DFT results

crystal	symmetry	case	functional	remark	result
amorphous In-Ga-Zn oxide (In:Ga:Zn = 2:1:1)	-	In atom (neighbours O at 2.13, 2.16, 2.17 and 2.28 Å; H at 1.75 Å; nearest metal Ga at 3.16 Å; 1.75 Å from the defect) at two interstitial H from a split H2 (charge 0; as one H on metal and a hydroxyl; the metals nearest to either H are In at 1.7 Å, Zn at 2.5 Å, Ga at 2.6 Å, In at 2.6 Å and Ga at 3.0 Å)	LAK ΔSCF on r2SCAN geometries	not checked against measurements; a learned potential made the glass; the structure isn't a minimum in HSE06	ΔEB(In 3d) with respect to the pristine-film In average -0.16 eV
amorphous indium gallium oxide with an atomic In:Ga ratio of 1:1	-	In atom (neighbours O at 2.05, 2.10, 2.18, 2.25 and 2.30 Å; nearest metal Ga at 3.29 Å; 3.49 Å from the defect) at an O vacancy (charge +2; the missing O was bonded to 3 Ga; nearest metals Ga at 2.2 Å, Ga at 2.2 Å, Ga at 2.8 Å, Ga at 2.9 Å and Ga at 3.5 Å)	r2SCAN ΔSCF	not checked against measurements; a learned potential made the glass; without the cell's charged background, about 0.2 eV higher per unit of positive charge	ΔEB(In 3d) with respect to the pristine-film In average 0.44 eV
amorphous In-Ga-Zn oxide (In:Ga:Zn = 10:1:1)	-	In atom (with a share of the trapped electrons; neighbours O at 2.25, 2.26, 2.26 and 2.36 Å; nearest metal Zn at 3.04 Å; 1.9 Å from the defect) at an O vacancy with one H 2.6 Å away (charge -1; as H on metal; the missing O was bonded to 3 In; the metals nearest to the vacant site are In at 1.9 Å, In at 2.2 Å, In at 2.3 Å, In at 2.9 Å and Zn at 3.2 Å)	LAK ΔSCF on r2SCAN geometries	not checked against measurements; a learned potential made the glass; it may ionize in a larger cell; metals trap two of the electrons, and in HSE06 such forms are almost never as stable as charge +1; without the cell's charged background, about 0.2 eV higher per unit of positive charge	ΔEB(In 3d) with respect to the pristine-film In average -0.11 eV
amorphous indium zinc oxide with an atomic In:Zn ratio of 1:5	-	In atom (with a share of the trapped electrons; neighbours O at 2.11, 2.15 and 2.17 Å; nearest metal Zn at 2.52 Å; 1.65 Å from the defect) at an O vacancy with one H 3.5 Å away (charge -1; as H on metal; the missing O was bonded to 1 In and 3 Zn; the metals nearest to the vacant site are In at 1.6 Å, Zn at 1.9 Å, Zn at 2.6 Å, Zn at 2.6 Å and Zn at 3.0 Å)	LAK ΔSCF on r2SCAN geometries	not checked against measurements; a learned potential made the glass; metals trap two of the electrons, and in HSE06 such forms are almost never as stable as charge +1; includes a lasting rearrangement of the glass; without the cell's charged background, about 0.2 eV higher per unit of positive charge	ΔEB(In 3d) with respect to the pristine-film In average -0.32 eV
amorphous indium zinc oxide with an atomic In:Zn ratio of 1:3	-	In atom (neighbours O at 2.07, 2.09, 2.09, 2.13 and 2.27 Å; nearest metal Zn at 3.03 Å; 2.8 Å from the defect) at interstitial H (charge +1; as a hydroxyl; nearest metals Zn at 2.4 Å, Zn at 2.5 Å, Zn at 2.7 Å, In at 2.8 Å and Zn at 3.0 Å)	r2SCAN ΔSCF	not checked against measurements; a learned potential made the glass; without the cell's charged background, about 0.2 eV higher per unit of positive charge	ΔEB(In 3d) with respect to the pristine-film In average 0.24 eV
amorphous indium gallium oxide with an atomic In:Ga ratio of 2:1	-	In atom (neighbours O at 2.06, 2.13, 2.14, 2.20 and 2.24 Å; nearest metal Ga at 3.05 Å; 2.21 Å from the defect) at an O vacancy (charge +2; the missing O was bonded to 1 In and 2 Ga; nearest metals Ga at 2.1 Å, In at 2.2 Å, Ga at 2.6 Å, Ga at 2.8 Å and In at 3.6 Å)	r2SCAN ΔSCF	not checked against measurements; a learned potential made the glass; includes a lasting rearrangement of the glass; without the cell's charged background, about 0.2 eV higher per unit of positive charge	ΔEB(In 3d) with respect to the pristine-film In average 0.52 eV
amorphous indium zinc oxide with an atomic In:Zn ratio of 5:1	-	In atom (neighbours O at 2.13, 2.15, 2.15 and 2.19 Å; H at 2.01 Å; nearest metal Zn at 3.01 Å; 1.67 Å from the defect) at an O vacancy holding one H (charge -1; as H on metal; the missing O was bonded to 3 In; nearest metals In at 1.7 Å, In at 2.0 Å, In at 2.3 Å, In at 2.9 Å and Zn at 3.4 Å)	LAK ΔSCF on r2SCAN geometries	not checked against measurements; a learned potential made the glass; the structure isn't a minimum in HSE06; it may ionize in a larger cell; metals trap two of the electrons, and in HSE06 such forms are almost never as stable as charge +1; without the cell's charged background, about 0.2 eV higher per unit of positive charge	ΔEB(In 3d) with respect to the pristine-film In average 0.42 eV
all-amorphous HfO2-on-In2O3 stack	-	In atom (bonded to 4 O at 2.02 to 2.08 Å; 2.1 Å from the defect's centre; 3.7 Å into the amorphous In2O3 from the interface) at an O vacancy with added 2 H (charge +4; 5.2 Å into the amorphous In2O3 from the interface) in a stack	PBEsol ΔSCF on HSE06 geometries	atoms' shifts narrowly missed their lab check; one small model of the interface; includes a wider rearrangement of the stack; an unsure alignment; the passivant doesn't stay bonded at the defect	ΔBE(In 3d) vs. the interior mean of defect-free amorphous In2O3 0.28 eV; initial-state In 3d CLS vs. the mean line of the defect-free a-In2O3 interior 0.28 eV; core-hole screening part of the indium 3d XPS peak shift from the mean position inside the defect-free amorphous In2O3 layer 0.00 eV
bixbyite In2O3	Ia-3	Mo on In's site next to a vacancy of In, charge 0, on the In site with 6 O at 2.18 Å and the In site with 6 O at 2.13 to 2.23 Å, atom: In with 6 O at 2.09 to 2.62 Å, 3.4 Å from the defect	r2SCAN ΔSCF	such values missed their lab check, which had only other elements	indium 3d core-electron binding energy minus its value at the same site in the defect-free lattice 0.03 eV; In 3d core-level binding energy shift relative to the average over In sites in the perfect crystal 0.04 eV; initial-state component of the indium 3d XPS chemical shift, referenced to the same crystallographic site in the defect-free host 0.07 eV; final-state contribution to the In 3d core-level shift relative to the same site in the perfect crystal -0.04 eV
amorphous In-Ga-Zn oxide (In:Ga:Zn = 2:1:2)	-	In atom (neighbours O at 2.11, 2.15, 2.23, 2.23, 2.29 and 2.36 Å; nearest metal Ga at 3.15 Å; 3.82 Å from the defect) at an O vacancy (charge +2; the missing O was bonded to 1 In, 1 Ga and 1 Zn; nearest metals Ga at 1.9 Å, Zn at 2.0 Å, In at 2.6 Å, Ga at 3.3 Å and Ga at 3.3 Å)	r2SCAN ΔSCF	not checked against measurements; a learned potential made the glass; includes a lasting rearrangement of the glass; without the cell's charged background, about 0.2 eV higher per unit of positive charge	ΔEB(In 3d) with respect to the pristine-film In average 0.35 eV
amorphous InGaZnO4 (cooled at 3 K/ps)	-	In atom (with a share of the trapped electrons; neighbours O at 2.09, 2.17 and 2.18 Å; nearest metal In at 2.84 Å; 2.15 Å from the defect) at an O vacancy holding one H (charge -1; as H on metal; the missing O was bonded to 2 In and 2 Zn; nearest metals In at 1.7 Å, Zn at 1.9 Å, In at 2.1 Å, Zn at 2.4 Å and Ga at 3.4 Å)	r2SCAN ΔSCF	not checked against measurements; a learned potential made the glass; it may ionize in a larger cell; metals trap two of the electrons, and in HSE06 such forms are almost never as stable as charge +1; without the cell's charged background, about 0.2 eV higher per unit of positive charge	ΔEB(In 3d) with respect to the pristine-film In average -0.46 eV
amorphous In-Zn oxide (In:Zn = 1:2)	-	In atom (with a share of the trapped electrons; neighbours O at 2.11, 2.17, 2.20 and 2.20 Å; nearest metal Zn at 3.02 Å; 2.08 Å from the defect) at an O vacancy (charge 0; the missing O was bonded to 2 In and 2 Zn; nearest metals Zn at 1.7 Å, In at 2.1 Å, In at 2.1 Å, Zn at 2.7 Å and Zn at 3.3 Å)	r2SCAN ΔSCF	not checked against measurements; a learned potential made the glass; it may ionize in a larger cell	ΔEB(In 3d) with respect to the pristine-film In average -0.29 eV
a-In–Ga–Zn–O with cation ratio In:Ga:Zn = 2:3:1	-	random atom, defectless	r2SCAN ΔSCF	not checked against measurements; a learned potential made the glass	avg. ΔBE(In 3d) (16 sites, vs. mean In BE of the defect-free film) -0.09 eV; In 3d core-level binding energy shift relative to the In average in the defect-free film (minimum over 16 sites) -0.64 eV; In 3d core-level shift (CLS) from the mean In 3d BE of the defect-free film, maximum across 16 sites 0.30 eV; site-to-site variation (1σ) in the In 3d core-level shift across 16 sites 0.24 eV; ΔEB(In 3d) relative to the In average in the defect-free film (mean of the 4 sites coordinated to 5 O) -0.16 eV; ΔEB(In 3d) relative to the In average in the defect-free film (mean of the 12 sites coordinated to 6 O) -0.07 eV
a-In–Ga–Zn–O with cation ratio In:Ga:Zn = 4:1:1	-	In atom (with a share of the trapped electrons; neighbours O at 2.13, 2.19, 2.21 and 2.24 Å; nearest metal In at 2.87 Å; 4.19 Å from the defect) at interstitial H (charge -1; as a hydroxyl; nearest metals In at 2.5 Å, In at 2.5 Å, Zn at 2.5 Å, In at 2.8 Å and In at 3.0 Å)	HSE06 ΔSCF on r2SCAN geometries	not checked against measurements; a learned potential made the glass; metals trap two of the electrons, and in HSE06 such forms are almost never as stable as charge +1; includes a lasting rearrangement of the glass; without the cell's charged background, about 0.2 eV higher per unit of positive charge	ΔEB(In 3d) with respect to the pristine-film In average -0.08 eV
amorphous In-Ga oxide (In:Ga = 1:2)	-	In atom (with a share of the trapped electrons; neighbours O at 2.08, 2.12 and 2.17 Å; nearest metal Ga at 2.51 Å; 5.37 Å from the defect) at an O vacancy holding one H (charge -1; as H on metal; the missing O was bonded to 3 Ga; nearest metals Ga at 1.6 Å, Ga at 2.1 Å, Ga at 2.9 Å, In at 3.1 Å and In at 3.4 Å)	LAK ΔSCF on r2SCAN geometries	not checked against measurements; a learned potential made the glass; metals trap two of the electrons, and in HSE06 such forms are almost never as stable as charge +1; includes a lasting rearrangement of the glass; without the cell's charged background, about 0.2 eV higher per unit of positive charge	ΔEB(In 3d) with respect to the pristine-film In average -0.10 eV
a-In–Ga–Zn–O with cation ratio In:Ga:Zn = 1:2:1	-	In atom (with a share of the trapped electrons; neighbours O at 2.06, 2.15, 2.33 and 2.64 Å; nearest metal Zn at 2.53 Å; 3.44 Å from the defect) at interstitial H (charge -1; as a hydroxyl; nearest metals Zn at 2.3 Å, Zn at 2.4 Å, Ga at 2.6 Å, Zn at 2.8 Å and Ga at 3.1 Å)	HSE06 ΔSCF on r2SCAN geometries	not checked against measurements; a learned potential made the glass; metals trap two of the electrons, and in HSE06 such forms are almost never as stable as charge +1; without the cell's charged background, about 0.2 eV higher per unit of positive charge	ΔEB(In 3d) with respect to the pristine-film In average -0.39 eV
a-In–Ga–Zn–O with cation ratio In:Ga:Zn = 1:1:4	-	In atom (neighbours O at 2.10, 2.11, 2.16, 2.20, 2.40 and 2.48 Å; nearest metal Ga at 2.86 Å), quenched structure 6, no defects	LAK ΔSCF on r2SCAN geometries	not checked against measurements; a learned potential made the glass	ΔEB(In 3d) with respect to the pristine-film In average -0.20 eV
a-In–Ga–Zn–O with cation ratio In:Ga:Zn = 3:1:2	-	In atom (with a share of the trapped electrons; neighbours O at 2.16, 2.30, 2.44, 2.47 and 2.56 Å; nearest metal Zn at 2.69 Å; 1.86 Å from the defect) at an O vacancy holding one H (charge -1; as H on metal; the missing O was bonded to 1 In and 2 Zn; nearest metals Zn at 1.8 Å, In at 1.9 Å, Zn at 1.9 Å, In at 3.1 Å and Ga at 3.5 Å)	r2SCAN ΔSCF	not checked against measurements; a learned potential made the glass; it may ionize in a larger cell; metals trap two of the electrons, and in HSE06 such forms are almost never as stable as charge +1; without the cell's charged background, about 0.2 eV higher per unit of positive charge	ΔEB(In 3d) with respect to the pristine-film In average -0.44 eV
a-In–Ga–Zn–O with cation ratio In:Ga:Zn = 3:1:1	-	In atom (with a share of the trapped electrons; neighbours O at 2.18, 2.19, 2.29 and 2.58 Å; nearest metal Zn at 2.72 Å; 2.22 Å from the defect) at an O vacancy holding one H (charge -1; as H on metal; the missing O was bonded to 2 In and 2 Zn; nearest metals Zn at 1.9 Å, In at 2.2 Å, In at 2.3 Å, Zn at 2.3 Å and Zn at 3.0 Å)	LAK ΔSCF on r2SCAN geometries	not checked against measurements; a learned potential made the glass; it may ionize in a larger cell; metals trap two of the electrons, and in HSE06 such forms are almost never as stable as charge +1; without the cell's charged background, about 0.2 eV higher per unit of positive charge	ΔEB(In 3d) with respect to the pristine-film In average -0.64 eV
a-In–Ga–Zn–O with cation ratio In:Ga:Zn = 2:1:3	-	In atom (with a share of the trapped electrons; neighbours O at 2.14, 2.16, 2.22 and 2.56 Å; nearest metal Zn at 2.81 Å; 1.44 Å from the defect) at an O vacancy (charge 0; the missing O was bonded to 1 In and 3 Zn; nearest metals In at 1.4 Å, Zn at 1.9 Å, Zn at 2.0 Å, Zn at 2.2 Å and Zn at 3.2 Å)	r2SCAN ΔSCF	not checked against measurements; a learned potential made the glass	ΔEB(In 3d) with respect to the pristine-film In average -0.11 eV
amorphous In-Ga oxide (In:Ga = 1:5)	-	In atom (with a share of the trapped electrons; neighbours O at 2.11, 2.15, 2.17 and 2.32 Å; nearest metal Ga at 2.62 Å; 2.23 Å from the defect) at an O vacancy (charge 0; the missing O was bonded to 2 In and 2 Ga; nearest metals Ga at 1.0 Å, Ga at 2.2 Å, In at 2.2 Å, In at 2.8 Å and Ga at 3.2 Å)	LAK ΔSCF on r2SCAN geometries	not checked against measurements; a learned potential made the glass	ΔEB(In 3d) with respect to the pristine-film In average -0.60 eV
all-amorphous HfO2-on-InGaZnO4 stack	-	In atom (bonded to 5 O at 2.06 to 2.44 Å and 1 F at 2.11 Å; bonded to the added F; 1.6 Å into the amorphous InGaZnO4 from the interface) at an O vacancy with added F (charge +1; 0.9 Å into the amorphous InGaZnO4 from the interface) in a stack	HSE06 ΔSCF	atoms' shifts narrowly missed their lab check; one small model of the interface; includes a wider rearrangement of the stack	ΔBE(In 3d) vs. the interior mean of defect-free amorphous InGaZnO4 -0.02 eV